First-principles data

r2SCAN predicts that ScSe in P6₃/mmc (spin-orbit: if heavy) has a 300 K resistivity of 8-nm-wide square nanowires from r2SCAN, corrected for spin-orbit interaction where applicable of 32.4 micro-ohm cm and a weight resistivity due to phonon scattering (T = 300 K) of 171.1 μΩ cm g/cm³.
r2SCAN predicts that C49 TiSi₂ in Cmcm has a 300 K resistivity of 8-nm-wide square nanowires from r2SCAN, corrected for spin-orbit interaction where applicable of 31.4 micro-ohm cm, a τ_Drude (300 K, r2SCAN, SOC-corrected where applicable) of 25.8 fs, a phonon contribution to the resistivity at 77 K from Ziman's formula with the r2SCAN functional and any spin-orbit coupling (SOC) correction of 1.03 micro-ohm cm, a ħω_p (r2SCAN, incl. any SOC correction) of 3.32 eV, a phonon-limited TCR at 300 K of 0.438 % per K and a maximum-to-minimum directional resistivity ratio from r2SCAN with any spin-orbit coupling correction of 2.85.